Task: estimate the HSE06-D3(BJ)//r2SCAN+rVV10 result for the reaction Si-H* + MoO2Cl2 → Si-(MoO2Cl2·H)* on 4H-SiC(0001) with 1 ML of H (one atop each surface Si) (cell footprint 0.98 nm²) (remark: r2SCAN+rVV10 missed its lab check on barriers; on the hexagonally stacked one of this polytype's two terraces).
Answer: activation energy from the adsorbed state 1.04 eV and ΔE‡ relative to the separated reactants 0.54 eV

Q: What does r2SCAN+rVV10 give for the reaction Si-O + H2O → Si-OH + H-O of one molecule with one Si-O bond in Si₃₀B₈O₇₂ model of borosilicate glass with four B for every 15 Si (at the bond with the lowest TS energy found) (remark: barely checked against measurements; the glass is a bond-switching model; probably about 0.2 eV too low, to judge by coupled cluster on molecules)?
A: The reaction barrier measured from the molecule's most stable state beside the bond is 0.57 eV.

Q: What does HSE06-D3(BJ)//r2SCAN+rVV10 give for the reaction H* + H* → H2(g) (recombinative desorption) at two bonded surface atoms (Ge-H and Sn-H) on H-covered Ge(110) (1.36 nm² cell) (remark: r2SCAN+rVV10 missed its lab check on barriers; a higher saddle may lie on the way; the surface rearranged as it relaxed)?
A: The E_a is 1.98 eV and the reverse reaction barrier relative to the adsorbed product state is 1.05 eV.

Task: estimate the r2SCAN on r2SCAN+rVV10 geometries result for the reaction Si-N + CH3OH → Si-OCH3 + H-N of one molecule with one Si-N bond in amorphous SiN:H containing 20 at.% hydrogen (modeled as Si₄₄N₆₂H₂₆) (typical-bond average, N = 3) (remark: barely checked against measurements; the glass is a bond-switching model; probably about 0.2 eV too low, to judge by coupled cluster on molecules; many such bonds gave no path; at some sites the attacked bond doesn't fully break; a higher saddle may lie on the way; at some sites it includes the molecule's move from another atom, where it may react more easily).
Answer: reaction barrier measured from the molecule's most stable state beside the bond 1.86 eV

Q: What does rev-vdW-DF2//r2SCAN+rVV10 give for the etch step *Ti + *NH2 + HF(g) → *Ti-F + NH3(g) (HF turning NH2 into NH3; once the site has reacted with 1 HF) on TiN(111), with a full layer of NH in the places of the next N (0.93 nm² cell) (remark: not checked against measurements)?
A: The activation barrier relative to the adsorbed state is 0.31 eV, the saddle-point energy relative to the separated reactants is -0.16 eV and the activation energy of the reverse reaction, measured from the adsorbed products is 0.33 eV.

Task: estimate the r2SCAN+rVV10 result for the reaction AsH3(g) → AsH2* + H* (dissociative adsorption) at the two atoms of one dimer (bare Si and bare Si) on clean Si₀.₅Ge₀.₅(001)-(2×1) surface, pseudomorphically strained to Si (−2.0% strain) (cell cross-section 2.36 nm² parallel to the surface) (remark: this method missed its lab check on barriers; one random arrangement of the alloy).
Answer: activation barrier relative to the adsorbed state 0.74 eV, ΔE_TS with reactants at infinite separation as reference -0.34 eV and reverse activation energy 2.09 eV

Q: What does optB88-vdW//r2SCAN+rVV10 give for the reaction aniline → NHPh* + H* (by N-H scission, on the surface's metal atoms) on bare tetragonal W2N(001), of the β-Mo2N type (cell footprint 1.46 nm²) (remark: r2SCAN+rVV10 missed its lab check on barriers; its electronic state is in doubt; the slab has a lower form)?
A: The activation energy from the adsorbed state is 0.97 eV and the ΔE‡ relative to the separated reactants is -2.01 eV.

Q: What does rev-vdW-DF2//r2SCAN+rVV10 give for the etch step *PtO + *O → PtO2(g) (the Pt is an adatom, and takes O from the terrace) on Pt(111) with 3.7 O per nm² on its terrace (1.07 nm² cell) (remark: not checked against measurements; its electronic state is in doubt; the path was followed in a higher electronic state)?
A: The E_a is 0.61 eV, the activation energy of the reverse reaction, measured from the adsorbed products is 1.03 eV and the max_(i<j) (E_j − E_i) along the reaction path, including desorption is 1.96 eV.

Q: What does r2SCAN+rVV10 give for the reaction Ga-O + H2 → Ga-H + H-O of one molecule with one Ga-O bond in amorphous InGaZnO4 (at the bond with the lowest transition state found) (remark: barely checked against measurements; a learned potential made the glass; probably about 0.2 eV too low, to judge by coupled cluster on molecules; the search is unsure in glasses with a metal; reducing the cations instead may be far more favourable; the attacked bond doesn't fully break; includes the molecule's move from another atom, where it may react more easily)?
A: The reaction barrier measured from the molecule's most stable state beside the bond is 0.11 eV.

Task: estimate the optB88-vdW//r2SCAN+rVV10 result for the reaction toluidine → C7H8N* + H* (by C-H scission; toluidine = p-toluidine) on clean W(110) surface (cell footprint 1.13 nm²) (remark: r2SCAN+rVV10 missed its lab check on barriers).
Answer: activation energy from the adsorbed state 0.71 eV and ΔE‡ relative to the separated reactants -2.29 eV

Q: What does rev-vdW-DF2//r2SCAN+rVV10 give for the etch step (*Si)3SiBr + HF(g) → (*Si)3SiF + HBr(g) (HF replacing Br) on Si(111), with one Br on each top Si atom (1.15 nm² cell) (remark: r2SCAN+rVV10 missed its lab check on barriers; a higher saddle may lie on the way)?
A: The activation barrier relative to the adsorbed reactants is 1.59 eV, the saddle-point energy relative to the separated-reactant asymptote is 1.41 eV and the activation energy of the reverse reaction starting from the adsorbed products is 1.79 eV.

Task: estimate the rev-vdW-DF2//r2SCAN+rVV10 result for the etch step SF6(g) → 2 F (each on 1 Al) + SF4 (on 1 Ni), where the SF4 is held only through its F, with no bond from its S to the surface (SF6 breaking its S-F bond) on bare NiAl(110) (0.92 nm² cell) (remark: not checked against measurements; a structure isn't fully relaxed).
Answer: activation barrier relative to the adsorbed state 0.14 eV, saddle-point energy relative to the separated reactants -0.03 eV, reverse activation energy 3.63 eV and overall barrier height, max(E_j − E_i) for state j after state i 0.14 eV

Q: What does HSE06-D3(BJ)//r2SCAN+rVV10 give for the reaction P(SiH3)3(g) + Cl* → P(SiH3)2* + SiH3Cl(g) (exchange with a surface group; the two bonds swap partners) at a surface Ge atom on Cl-passivated Ge(001)-(2×1) (cell cross-section 2.56 nm² parallel to the surface) (remark: not checked against measurements)?
A: The activation barrier relative to the adsorbed state is 0.52 eV, the ΔE_TS with reactants at infinite separation as reference is 0.01 eV, the reverse reaction barrier relative to the adsorbed product state is 0.71 eV and the ΔE‡_overall, largest rise from any state to a subsequent one, desorption step included is 0.52 eV.

Task: estimate the r2SCAN+rVV10 result for the reaction C4H10O3P* + H2O → BuPO3H2 + OH* at a full inhibitor layer of butylphosphonic acid (bound by BuPO3H2 → PC4H10O3* + ½ H2; 5.9 per nm²) on clean Mo(110) surface (cell footprint 1.54 nm²) (remark: this method missed its lab check on layers' densities and losses; a higher saddle may lie on the way; includes a rearrangement of the surface; other bonds change too).
Answer: activation energy from the adsorbed state 0.72 eV

Task: estimate the HSE06-D3(BJ)//r2SCAN+rVV10 result for the reaction HfCp2Me2 → Hf(C5H5)2Me* + Me* (with one of the surface's OH pulled off it and onto the Hf in the product's settled form, so that the unit has no bond to the surface; HfCp2Me2 = bis(cyclopentadienyl)dimethylhafnium) on OH-covered Cu₂O(100) (5.6 bridging OH per nm²), a model for native Cu oxide (cell footprint 1.43 nm²) (remark: r2SCAN+rVV10 missed its lab check on barriers).
Answer: activation energy from the adsorbed state 0.98 eV and ΔE‡ relative to the separated reactants -0.13 eV

Task: estimate the rev-vdW-DF2//r2SCAN+rVV10 result for the reaction AcOH → OAc* + H* (by O-H scission; AcOH = acetic acid) on amorphous MoO₃ with 4.1 OH/nm² (model of the native oxide on Mo) (cell footprint 1.46 nm²) (remark: r2SCAN+rVV10 missed its lab check on barriers; a lower path may exist; one patch of a glass that a learned potential made).
Answer: activation energy from the adsorbed state 0.68 eV and ΔE‡ relative to the separated reactants -0.35 eV

Q: What does r2SCAN+rVV10 give for the etch step (*O)3Si(SH) + HF(g) → (*O)2SiF(SH) + *OH (HF breaking the Si-O back bond) on α-cristobalite SiO2(101) with 4.9 single silanols per nm² (1.63 nm² cell) (remark: this method missed its lab check on barriers)?
A: The activation barrier relative to the adsorbed reactants is 1.35 eV, the saddle-point energy relative to the separated-reactant asymptote is 0.76 eV, the reverse activation energy is 0.27 eV and the E_a,overall (largest value of later-state energy minus earlier-state energy) is 1.35 eV.

Q: What does rev-vdW-DF2//r2SCAN+rVV10 give for the reaction 2 As (top layer) → As2(g) + a dimer vacancy (desorption of a group V dimer) at the two atoms of one dimer (bare As and bare As) on clean InAs(001) with the c(4×4)β reconstruction (middle dimer of the dimer group, 1.48 nm² slab cell) (remark: not checked against measurements; for the first to leave a perfect terrace; no saddle was found)?
A: The E_a is 3.54 eV.

Q: What does rev-vdW-DF2//r2SCAN+rVV10 give for the reaction SiH3CH3(g) → SiH2CH3* + H* (dissociative adsorption) at the two atoms of one dimer (bare Si and bare Si) on clean Si(001)-(2×1) with one P substituted at the closest like top-layer site that is not bonded to the reaction site (cell cross-section 2.36 nm² parallel to the surface) (remark: r2SCAN+rVV10 missed its lab check on barriers)?
A: The activation barrier relative to the adsorbed state is 0.39 eV, the ΔE_TS with reactants at infinite separation as reference is -0.17 eV, the reverse activation energy is 2.00 eV and the overall kinetic barrier (largest cumulative energy climb between any state and a later one) is 0.39 eV.

Task: estimate the HSE06-D3(BJ)//r2SCAN+rVV10 result for the ligand transfer F* + SiHCl(CH3)2 → Cl* + SiHF(CH3)2, which hands Cl to a top Al atom (originally bonded to 2 O and 2 F) on am-Al₂O₃ with 7.2 F per nm² of surface (simulation cell with a 1.11 nm² cross-section parallel to the surface) (remark: r2SCAN+rVV10 missed its lab check on barriers; one patch of a glass that a learned potential made; the barrier may be largely the molecule's release from another site; the surface is metastable, as it has a lower form).
Answer: activation barrier relative to the adsorbed state 0.98 eV, saddle-point energy relative to the separated reactants 0.03 eV and activation energy of the reverse reaction, measured from the adsorbed products 0.64 eV

Q: What does rev-vdW-DF2//r2SCAN+rVV10 give for the reaction PhCOOH → C7H5O2* + H* (by O-H scission; PhCOOH = benzoic acid) on clean Ru(0001) surface (cell footprint 1.01 nm²) (remark: r2SCAN+rVV10 missed its lab check on barriers)?
A: The activation energy from the adsorbed state is 0.46 eV and the ΔE‡ relative to the separated reactants is -2.41 eV.

Task: estimate the optB88-vdW//r2SCAN+rVV10 result for the reaction O-H* + Hf(MeCp)2Me(OMe) → O-Hf(MeCp)2(OMe)* + CH4 (Hf(MeCp)2Me(OMe) = methoxo(methyl)bis(methylcyclopentadienyl)hafnium) on β-Si₃N₄(0001) slab carrying 6.0 OH and 6.0 NH surface groups per nm² (cell footprint 1.50 nm²) (remark: r2SCAN+rVV10 missed its lab check on barriers; a lower path may exist; the slab has a lower form).
Answer: activation energy from the adsorbed state 0.88 eV and ΔE‡ relative to the separated reactants -0.39 eV

Q: What does RPBE//r2SCAN+rVV10 give for the etch step *HfF5 + *O + HF(g) + H2O(g) → *HfF5-F + *O-H + H2O(g) (HF splitting its H-F bond over HfF5 and O, with H2O as the proton's relay) on am-HfO₂ with 6.7 F per nm² of surface (at a site where one Hf atom starts bonded to F at 1.89, F at 2.06, F at 2.09, F at 2.15, F at 2.16, O at 1.96 Å, 1.19 nm² cell) (remark: not checked against measurements; a barrierless path may exist; a higher saddle may lie on the way; a lower path may exist; one patch of a glass that a learned potential made; one site of one small amorphous model; the saddle may be that of another motion; the surface is metastable, as it has a lower form)?
A: The activation barrier relative to the adsorbed state is 0.79 eV, the saddle-point energy relative to the separated reactants is -0.20 eV and the activation energy of the reverse reaction, measured from the adsorbed products is 0.61 eV.

Q: What does ωB97M-V//r2SCAN+rVV10 give for the etch step *AsH + HF(g) → F (on 2 Ga) + *AsH-H (HF splitting its H-F bond) on GaAs(100)-(2×2), ending in As dimers with one H each (1.28 nm² cell) (remark: not checked against measurements)?
A: The activation barrier relative to the adsorbed state is 1.01 eV, the saddle-point energy relative to the separated reactants is 0.72 eV and the reverse activation energy is 0.95 eV.